Calculated properties

- SrY$_4$Se$_5$(100) surface (C2/m, No. 12), 11.8 Å thick film: PBEsol electronic density of states near the Fermi level (within about 0.2 eV) 0.442 states/eV per atom
- SnGeTe$_2$ (Cmcm, No. 63): revTPSS (remark: doubtful: it includes the strain energy of another functional's geometry) GeTe–SnTe mixing energy (I4/mmm endmembers as reference) 7.599 meV per atom
- V$_4$W(10$\bar{1}$1) surface (R$\bar{3}$m, No. 166), 10.6 Å thick film: LDA (VWN) electronic density of states near the Fermi level (within about 0.2 eV) 1.312 states/eV per atom
- Ga$_8$Te$_3$Se$_5$, As substitutional on Se (As$_\text{Se}$) (site 1 of 5) in a sheet, 10% As doping: HSE06 calculated widest gap in the density of states around E$_F$ 1.420 eV, calculated occupied-unoccupied gap 0.685 eV, cell spin magnetic moment 1 μB, maximum local spin moment 0.253 μB
- Zr$_6$MoRh(100) surface (I4/mmm, No. 139), 9.3 Å thick film: HSE06 (remark: doubtful: it includes the strain energy of another functional's geometry) γ$_{surf}$ 1.64 J/m^2
- Sr$_4$Zn (Pm$\bar{3}$m, No. 221), neutral Zn vacancy (V$_\text{Zn}$), 35-atom cell, Sr-rich growth conditions: r2SCAN energy of formation -0.03 eV
- Mg$_3$Y$_2$Au$_4$ (P$\bar{3}$m1, No. 164): HSE06 electronic density of states near the Fermi level (within about 0.2 eV) 0.474 states/eV per atom
- TiNbCN (C2/m, No. 12): MACE-MPA-0 (machine-learned potential) ΔH$_f$ -1.08 eV atom⁻¹
- Ba2SnGe (Amm2), (010) surface, 5.2 Å film: r2SCAN electronic density of states near the Fermi level (within about 0.2 eV) 0.327 states/eV per atom
- MgLa$_2$RhO$_6$(010) surface (P2$_1$/c, No. 14), 8.4 Å thick film: PET-OMat-S (machine-learned potential) γ$_{surf}$ 1.20 J/m^2
- Sr$_2$RuCoO$_6$ (C2/m, No. 12), neutral Ru vacancy (V$_\text{Ru}$), 40-atom supercell, referenced to the pure elements: PBEsol (remark: doubtful) energy of formation 3.79 eV
- Ba3Sr3BiSb2Cl3 (Cm): PBEsol (remark: doubtful) average electronic part of the relative permittivity 7.429, static refractive index n(0) averaged over directions 2.726
- RhAsTe (Pca21), (010) surface, 12.3 Å film: HSEsol calculated minimum vertical band gap 0.949 eV
- Sc2Pt2In (P4/mbm): r2SCAN volume 19.0 Å³/atom
- Sr$_3$Mg$_2$As$_4$ (C2/m, No. 12): PET-OMat-S (machine-learned potential) Debye temperature from elastic constants 275.7 K
- W (Im-3m): LDA electronic density of states near the Fermi level (within about 0.4 eV) 0.472 states/eV per atom
- WRh$_3$Al$_2$(101) surface (P4/mmm, No. 123), 11.0 Å thick film: PBEsol γ$_{surf}$ 2.75 J/m^2
- Zr$_2$RhAu$_6$ (C2/m, No. 12): r2SCAN ΔH$_f$ -0.49 eV atom⁻¹
- MgPbSnS$_3$ (P3m1, No. 156): PBEsol cell parameter a 3.966 Å, unit-cell edge length c 9.864 Å, mass density 5.516 g/cm^3, average nearest-neighbor distance ⟨d$_{NN}$⟩ 2.770 Å, minimum distance between any two atoms 2.660 Å
- Tl2Cu2HfSe4 (C2/m), (010) surface, 3.8 Å film: r2SCAN γ$_{surf}$ 0.29 J/m^2
- La$_6$NiSn$_2$(111) surface (Fm$\bar{3}$m, No. 225), 11.7 Å thick film: PBEsol γ$_{surf}$ 0.75 J/m^2
- ScAsSe(001) surface (Pnma, No. 62), 18.1 Å thick film: PET-OMAD-S (machine-learned potential) γ$_{surf}$ 0.87 J/m^2
- MgZrZn$_2$(110) surface (P4/mmm, No. 123), 8.7 Å thick film: HSE06 electronic density of states near the Fermi level (within about 0.2 eV) 0.487 states/eV per atom
- Sn$_2$GeSi (I$\bar{4}$2d, No. 122): HSE06 calculated widest gap in the density of states around E$_F$ 0.593 eV, calculated occupied-unoccupied gap 0.593 eV